Task: estimate the r2SCAN result for ScAgH (space group No. 129).
Answer: r2SCAN resistivity of a square wire of width 8 nm at room temperature 19.9 μΩ·cm